| compound | case | theory | remark | result |
|---|---|---|---|---|
| clean (100) surface of TiN | reaction EtSH → SEt* + H* (by S-H scission, with the H going to the surface's N; EtSH = ethanethiol), lateral cell area 1.16 nm², under 10 Pa of gas | transition-state theory on optB88-vdW//r2SCAN+rVV10 | r2SCAN+rVV10 missed its lab check on sticking probabilities; the product can fall back, so it assumes a further step that takes 1 s; with estimated vibrations | log10(net TOF / s⁻¹) at 150 °C, without competing reactions -3.9; log10(net TOF / s⁻¹) at 250 °C, without competing reactions -5.6; log10(net TOF / s⁻¹) at 350 °C, without competing reactions -6.7; log10(net TOF / s⁻¹) at 450 °C, without competing reactions -7.5 |
| B at the Σ9 (221)[1-10] symmetric tilt grain boundary in fcc Rh | interstitial, 1.15 solute atoms per nm² | LAK + Landauer transport | the same calculation in r2SCAN missed its lab check on pure metals' clean boundaries; may not be converged | solute-induced increase in specific grain boundary resistance 0.015 fΩ m²; areal resistance 0.411 fΩ m²; mean electron reflectivity 48.3 %; G/A (Landauer) 1.175 ×10¹⁵ S/m² |